We ran DD-RSH-CAM on Sn2ZrHf2Se10 (P-3m1) and found that its computed largest energy gap near the Fermi level is 1.162 eV and its computed energy separation between the highest filled and lowest empty states is 1.162 eV. We ran DFT (PBEsol) on K3Ag2F7 (Ccce) and found that its DOS within ~0.4 eV of E_F is 0.254 states/eV per atom.